Calculated properties

With DFT-r2SCAN, we obtain for vanadium(II) fluoride (space group No. 61) a total magnetic moment per atom of 0.00 μB/atom.